| crystal | symmetry | case | functional | remark | substitutional energy [eV] |
|---|---|---|---|---|---|
| C1 Se1 Zr2 | #166 | W at the Zr position (WZr), 1 of 14 replaced | AM05 | doubtful: it includes the strain energy of another functional's geometry | 2.61 |
| hexagonal-diamond Ge | P63/mmc | As substituting for Ge, 1 in 36 | SevenNet-l3i5+D3(BJ) (machine-learned potential) | - | 0.15 |
| Cd1 Mg3 O4 | #38 | Ag at the Cd position (AgCd), 1 of 4 replaced | PET-OMat-S (machine-learned potential) | - | 2.65 |
| Cd1 S1 | #164 | Sb at the Cd position (SbCd), 1 of 18 replaced | DFT (PBE) | - | 1.14 |
| Cd8Zn3HgS2Se10 | P1 | Bi substituting for Se (site 4 of 10), 1 in 10 | MACE-MPA-0 (machine-learned potential) | - | 1.87 |
| Ge1 Sn1 Ta6 | #200 | As at the Ge position (AsGe), 1 of 4 replaced | DFT (PBE) | doubtful: it includes the strain energy of another functional's geometry | -0.04 |
| Ge4 Si1 | #119 | Bi at the Si position (BiSi), 1 of 6 replaced | r²SCAN+rVV10 | doubtful: it includes the strain energy of another functional's geometry | 1.47 |
| B1 C2 N1 | #25 | S at the B position (SB), 1 of 8 replaced | DFT (PBEsol) | - | 9.93 |
| Mg2SSe | R3m | In substituting for Mg (next to 3 S and 1 Se), 1 in 14 | LAK | doubtful: it includes the strain energy of another functional's geometry | 2.53 |
| Ge4 Ti1 V1 | #22 | Nb at the vanadium position (Nb_V), 1 of 6 replaced | r²SCAN+rVV10 | doubtful: it includes the strain energy of another functional's geometry | -0.63 |
| Au3 Cu1 In2 | #99 | Ag at the Au position (AgAu) (next to 1 Au, 4 Cu and 5 In), 1 of 12 replaced | DFT (r2SCAN) | - | 0.40 |
| Ta3Pb | Pm-3n | Hf substituting for Ta, 1 in 24 | DFT (r2SCAN) | - | -0.10 |